Task: estimate the TASK result for the near-interface C_Si centre for SiO2 on the polar faces of 4H-SiC, interface model 3 (4H-SiC (0001) (Si face) against SiO2, interface 1, 0.8 Å deep on the 4H-SiC side, C_3O_1 site) (remark: one site in one model; one charge is only metastable; its rebonding leaves an atom further out short of a bond; the same calculation in HSE06 missed its lab check).
Answer: thermodynamic transition level ε(+2/+1) relative to the 4H-SiC valence band maximum -0.30 eV and thermodynamic transition level ε(+2/0) relative to the 4H-SiC valence band maximum -0.27 eV